Simulation summary

A S_C center in cubic Cr₂₃C₆ [Fm3̄m] (1 out of 6) was studied in PET-OMat-S (machine-learned potential), where its substitution energy equals 0.56 eV.
Within HSE06, an Ag_Zn center in rhombohedral ZnNiPd₂Sc₄ [R3̄m] (1 out of 4) (remark: doubtful: it includes the strain energy of another functional's geometry) is found to have a substitution energy of 0.23 eV.